DFT results

Crystal; Space group; Theory; Result
La10Si8N3; P-62m; r2SCAN; "unscreened plasma energy of free electrons 1.60 eV; least unscreened plasma energy over polarisations 1.39 eV; lowest plasmon 12.59 eV; sunlight absorbed by an opaque piece 57 %; daylight through a 10 nm film 34 %; width of hyperbolic range 0.00 eV"
monoclinic C₆H₅Cl₂NO; No. 14; r2SCAN+rVV10; "mean Bader basin volume (C) 9.2 Å³; mean Bader basin volume (H) 4.7 Å³; mean Bader basin volume (O) 16.8 Å³; mean Bader basin volume (N) 12.6 Å³; mean Bader basin volume (Cl) 31.7 Å³"
rhombohedral La₃Y₅Se₈ (lanthanum yttrium selenide); No. 166; r2SCAN+rVV10; "mean Bader charge (La) 1.46 e; mean Bader charge (Y) 1.71 e; mean Bader charge (Se) -1.62 e"
triclinic C₁₃H₁₂ClNO₃S; No. 2; r2SCAN+rVV10 shifted to the HSE06 gap; "refractive index at 589 nm (at 60° from a) 1.70; refractive index at 589 nm (at 34° from a) 1.77; refractive index at 589 nm (at 32° from c) 1.95"